amorphous InGaZnO_x (In/Ga/Zn molar ratio 1/4/1), O atom (bonded to 1 In and 2 Ga; 2.95 Å from the defect) at an O vacancy holding one H (charge -1; as H on metal; the missing O was bonded to 1 In, 2 Ga and 1 Zn; nearest metals Ga at 1.7 Å, Zn at 2.1 Å, In at 2.3 Å, Ga at 2.6 Å and Ga at 3.4 Å); r²SCAN (remark: such values missed their lab check; a learned potential made the glass; metals trap two of the electrons, and in HSE06 such forms are almost never as stable as charge +1; includes a lasting rearrangement of the glass); ¹⁷O quadrupolar coupling constant C_Q: 6.14 MHz; quadrupolar asymmetry parameter ηQ: 0.48
amorphous Ga₂O₃, O atom (bonded to 3 Ga; 1.94 Å from the defect) at interstitial H (charge -1; as a hydroxyl; nearest metals Ga at 2.5 Å, Ga at 2.5 Å, Ga at 2.8 Å, Ga at 2.9 Å and Ga at 3.1 Å); r²SCAN (remark: such values missed their lab check; a learned potential made the glass; metals trap two of the electrons); ¹⁷O quadrupolar coupling constant C_Q: 4.84 MHz; quadrupolar asymmetry parameter ηQ: 0.53
amorphous InGaZnO_x (In/Ga/Zn molar ratio 3/1/1), O atom (bonded to 3 In and 1 Zn; 3.40 Å from the defect) at an O vacancy (charge +2; the missing O was bonded to 2 In and 1 Ga; nearest metals Ga at 2.1 Å, In at 2.2 Å, In at 2.3 Å, In at 3.2 Å and Zn at 3.3 Å); r²SCAN (remark: such values missed their lab check; a learned potential made the glass; includes a lasting rearrangement of the glass); ¹⁷O quadrupolar coupling constant C_Q: -3.19 MHz; quadrupolar asymmetry parameter ηQ: 0.75
amorphous Ga-Zn oxide (Ga:Zn = 2:1), O atom (bonded to 2 Ga and 1 Zn; to 3 Ga and 1 Zn without the defect; 3.59 Å from the defect) at an O vacancy (charge +2; the missing O was bonded to 2 Ga and 1 Zn; nearest metals Zn at 1.7 Å, Ga at 2.2 Å, Ga at 2.6 Å, Ga at 3.1 Å and Zn at 3.1 Å); LAK on r2SCAN geometries (remark: such values missed their lab check; a learned potential made the glass; includes a lasting rearrangement of the glass); ¹⁷O quadrupolar coupling constant C_Q: 4.92 MHz
amorphous InGaZnO_x (In/Ga/Zn molar ratio 2/1/3), O atom (bonded to 1 In and 2 Zn; 3.77 Å from the defect) at an O vacancy holding two H (charge +2; as one H on metal and a hydroxyl; the missing O was bonded to 4 In; nearest metals In at 2.2 Å, In at 2.2 Å, In at 2.5 Å, Zn at 3.0 Å and In at 3.1 Å); HSE06 on r2SCAN geometries (remark: such values missed their lab check; a learned potential made the glass; includes a lasting rearrangement of the glass); ¹⁷O quadrupolar coupling constant C_Q: 4.78 MHz
amorphous In-Ga-O with In:Ga = 1:1, O atom (bonded to 1 In and 2 Ga; 2.69 Å from the defect) at an O vacancy holding two H (charge 0; as two H on metals; the missing O was bonded to 2 In and 2 Ga; nearest metals Ga at 2.2 Å, Ga at 2.2 Å, In at 2.3 Å, In at 2.8 Å and In at 3.4 Å); HSE06 on r2SCAN geometries (remark: such values missed their lab check; a learned potential made the glass); ¹⁷O quadrupolar coupling constant C_Q: 6.25 MHz
amorphous In-Zn-O with In:Zn = 1:2, O atom (bonded to 2 In and 2 Zn; 2.79 Å from the defect) at an O vacancy with one H 2.6 Å away (charge -1; as H on metal; the missing O was bonded to 2 In and 1 Zn; the metals nearest to the vacant site are Zn at 1.7 Å, In at 1.7 Å, In at 1.9 Å, In at 3.2 Å and Zn at 3.7 Å); LAK on r2SCAN geometries (remark: such values missed their lab check; a learned potential made the glass; metals trap two of the electrons, and in HSE06 such forms are almost never as stable as charge +1; the sign means little, as η is near 1); ¹⁷O quadrupolar coupling constant C_Q: -2.24 MHz
amorphous In-Ga-O with In:Ga = 1:2, O atom (bonded to 2 In and 2 Ga at 1.93 to 2.24 Å), defect-free, quenched sample 5; LAK on r2SCAN geometries (remark: such values missed their lab check; a learned potential made the glass); ¹⁷O quadrupolar coupling constant C_Q: 1.32 MHz
amorphous In-Ga-O with In:Ga = 3:1, O atom (bonded to 2 In and 2 Ga at 1.84 to 2.31 Å), defect-free, quenched sample 6; r2SCAN with semicore states (remark: such values missed their lab check; a learned potential made the glass); ¹⁷O quadrupolar coupling constant C_Q: -2.13 MHz
amorphous In-Ga-O with In:Ga = 1:5, O atom (bonded to 1 In and 2 Ga; 2.76 Å from the defect) at an O vacancy (charge 0; the missing O was bonded to 3 Ga; nearest metals Ga at 1.5 Å, Ga at 1.6 Å, Ga at 2.3 Å, In at 3.5 Å and Ga at 3.7 Å); HSE06 on r2SCAN geometries (remark: such values missed their lab check; a learned potential made the glass); ¹⁷O quadrupolar coupling constant C_Q: 5.42 MHz
amorphous In-Ga-O with In:Ga = 2:1, O atom (bonded to 1 In and 2 Ga; 2.72 Å from the defect) at interstitial H (charge +1; as a hydroxyl; nearest metals Ga at 2.4 Å, Ga at 2.4 Å, Ga at 2.4 Å, In at 2.8 Å and In at 2.9 Å); LAK on r2SCAN geometries (remark: such values missed their lab check; a learned potential made the glass); ¹⁷O quadrupolar coupling constant C_Q: 5.15 MHz
amorphous InGaZnO_x (In/Ga/Zn molar ratio 3/2/1), O atom (bonded to 2 In and 1 Ga at 1.85 to 2.23 Å), defect-free, quenched sample 3; r2SCAN with semicore states (remark: such values missed their lab check; a learned potential made the glass); ¹⁷O quadrupolar coupling constant C_Q: 4.89 MHz